{"formula": "(101)-oriented Fe2CoPd3 surface", "sg": "P4/mmm", "case": "10.3 Å film", "xc": "EAM (force field)", "surface formation energy [J/m²]": 1.85}
{"formula": "(0001)-oriented Ag3ZnIn3 surface", "sg": "P6_3/mmc", "case": "11.1 Å film", "xc": "DFT-HSE06", "vacuum work function [eV]": 4.10}
{"formula": "RbYIn2Cl6", "sg": "R3", "case": "neutral H interstitial, 30-atom cell", "xc": "DD-RSH-CAM", "computed energy gap between occupied and unoccupied states [eV]": 2.345, "total magnetic moment per cell [μB]": 1, "maximum atom-resolved spin moment [μB]": 0.169}
{"formula": "Cu2ZnSnS4", "sg": "I-42m", "case": "Ti substituting for Sn, 1 in 5", "xc": "DFT-PBEsol", "energy of substitution [eV]": -2.22}
{"formula": "CsAgCl2", "case": "(001) film, about 11 Å thick", "xc": "DFT-r2SCAN", "ionization potential (IP) [eV]": 5.60}
{"formula": "(10-10)-oriented TiNb2Zn6 surface", "sg": "P6/mmm", "case": "12.6 Å film", "xc": "WC", "density of states N(E) averaged over approximately E_F ± 0.2 eV [states/eV per atom]": 0.775}
{"formula": "C11b Ti2Pd", "case": "titanium-site ruthenium (RuTi), 1 in 18", "xc": "DFT-PBEsol", "density of states N(E) averaged over approximately E_F ± 0.4 eV [states/eV per atom]": 0.864}
{"formula": "galena (PbS)", "sg": "Fm-3m", "case": "Sb substituting for S, 12.5% Sb", "xc": "r2SCAN+rVV10", "remark": "doubtful", "total magnetic moment per cell [μB]": 0.184, "maximum atom-resolved spin moment [μB]": 0.052}
{"formula": "(100)-oriented AuSnSb2 surface", "sg": "Cmmm", "case": "5.9 Å film", "xc": "WC", "remark": "doubtful", "density of states N(E) averaged over approximately E_F ± 0.2 eV [states/eV per atom]": 0.498}
{"formula": "NaNi2In2", "sg": "P-1", "xc": "GAM", "volume per atom [Å³/atom]": 22.0}
{"formula": "Ag2CdGeSTe3", "sg": "Cm", "xc": "DFT-r2SCAN", "volume per atom [Å³/atom]": 29.6}
{"formula": "(010)-oriented Cs2Cd2OSe2 surface", "sg": "C2/m", "case": "8.7 Å film", "xc": "DFT-r2SCAN", "electron affinity [eV]": 2.45}
{"formula": "Mg2LaSi2", "sg": "P4/mmm", "case": "Pb substituting for Si, 1 in 16", "xc": "BEEF-vdW", "density of states N(E) averaged over approximately E_F ± 0.4 eV [states/eV per atom]": 0.369}
{"formula": "Ba4Nb2O9", "sg": "P63/m", "case": "Cs substituting for Ba (site 3 of 3), 1 in 8", "xc": "DFT-HSE06", "computed largest energy gap near the Fermi level [eV]": 3.913, "computed energy gap between occupied and unoccupied states [eV]": 0.965, "total magnetic moment per cell [μB]": 1, "maximum atom-resolved spin moment [μB]": 0.331}
{"formula": "Ca6Au5Cu", "sg": "C2/m", "case": "neutral Cu-on-Au antisite (site 3 of 3), 36-atom cell, from the pure elements", "xc": "r2SCAN+SOC", "remark": "doubtful: it includes the strain energy of another functional's geometry", "formation energy [eV]": 1.62}
{"formula": "Ca4Po3Te", "sg": "Pm-3m", "xc": "GAM", "computed VBM–CBM gap [eV]": 1.45}